* Ge4 Mo1 V1 in Cmmm: mBEEF (remark: doubtful: it includes the strain energy of another functional's geometry) energy of mixing from MoGe2 and VGe2 in the I4/mmm structure -0.337 meV/atom